free-standing ZrO$_2$ slab (parent phase: monoclinic P21/c, orientation: (100), cation layers: 6), double-sided NH$_3$ adsorption, 2 per side per 28 Å² cell by LDA on r2SCAN+rVV10 geometries (remark: not checked against measurements) → surface energy γ (mean of both faces, relative to the crystal and free NH3 at 0 K) 0.07 J m⁻², E$_{form}$ from bulk monoclinic P21/c and free molecular NH$_3$ at 0 K 21.3 meV per cation, E$_{ads}$ per NH$_3$ on the clean slab (negative if exothermic) -1.507 eV
antipolar o-HfO$_2$ (001) film (Pbca, freestanding, 6 cation layers thick), indexed with a = 10.0 Å, b = 5.2 Å, c = 5.0 Å, 2 × (O → NH) per 52 Å² on each surface by LDA on r2SCAN+rVV10 geometries (remark: not checked against measurements) → surface energy γ (mean of both faces, relative to the crystal and free NH3 and H2O at 0 K) 2.34 J m⁻², energy above the monoclinic bulk (space group P21/c), with NH$_3$ and H$_2$O referenced to the free molecules at 0 K 661.9 meV per cation, ΔE$_{bulk}$ of the parent phase relative to the m-phase (P21/c) 28.9 meV per cation, reaction energy relative to the bare film per O replaced by NH, with NH$_3$ consumed and H$_2$O released (negative if favorable) 0.528 eV